orthorhombic Cs2Co2P2O7 (No. 44) was studied in PBE+U, where its heat of formation equals -2.13 eV per atom. monoclinic CsGdZnTe3 (No. 11) was studied in PBE+U, where its heat of formation equals -1.31 eV per atom.